When Hg$_{2}$Zn$_{3}$SeS$_{2}$Te$_{2}$ in Cm is calculated with HSE, the Se–neighbour distance averaged over the 4 closest atoms is 2.544 angstrom and the S–neighbour distance averaged over the 4 closest atoms is 2.486 angstrom. We ran GGA-PBEsol on Zr2GaSeS3 in C2/m and found that its Se–neighbour distance averaged over the 4 closest atoms is 2.728 angstrom and its S–neighbour distance averaged over the 4 closest atoms is 2.661 angstrom. We ran r²SCAN+D3(BJ) on Pd$_{10}$Sn$_{2}$TeSe$_{3}$ in Amm2 and found that its Se–neighbour distance averaged over the 4 closest atoms is 2.500 angstrom. We ran r²SCAN+D3(BJ) on Ni$_{10}$As$_{2}$TeSe$_{3}$ in Amm2 and found that its Se–neighbour distance averaged over the 4 closest atoms is 2.315 angstrom. We ran HSE on MgCd4S3TeSe in Pm and found that its Se–neighbour distance averaged over the 4 closest atoms is 2.607 angstrom and its Te–neighbour distance averaged over the 4 closest atoms is 2.757 angstrom. When Hg$_{2}$Zn$_{2}$S$_{2}$TeSe in Cm is calculated with HSE, the Se–neighbour distance averaged over the 4 closest atoms is 2.595 angstrom and the Te–neighbour distance averaged over the 4 closest atoms is 2.715 angstrom.